DFT results

When an O vacancy near the interface of monoclinic HfO2(001) on amorphous SiO2 (0.6 Å into the amorphous SiO2 from interface 2, at a site bonded to 1 Hf + 1 Si) is calculated with HISS (remark: one site in one model; shallow levels aren't counted), the lowest-formation-energy charge state at the VBM of monoclinic HfO2 is 2 e and the defect charge state favoured when the Fermi level sits at the conduction-band minimum of m-HfO2 is -1 e.